First-principles data

C substituting for O, with H added, near the a-SiO$_2$/a-InGaZnO$_4$ interface, 2.5 Å into the a-InGaZnO$_4$ from interface 2; TASK (remark: one site in one model; a metastable level in HSE06; the glass itself may hold the carrier; the passivant doesn't stay bonded at the defect; includes a wider rearrangement of the stack; an unsure charge correction; its depth differs with its charge; the same calculation in HSE06 missed its lab check); transition level above valence band of amorphous InGaZnO4 (+6/+5): 0.89 eV
a-Al$_2$O$_3$ (7.2 OH/nm²), C atom (bonded to 3 H and C; one of 8 alike) of intact adsorbed Hf(OiPr)4, surface concentration Γ = 0.45 nm⁻²; PBEsol ΔSCF on r²SCAN+rVV10 geometries (remark: not checked against measurements; one small patch, and a learned potential made the glass; the surface is metastable, as it has a lower form); core-level C 1s binding-energy shift (relative to C bonded to 3 H and C in gaseous Hf(OiPr)4): -0.78 eV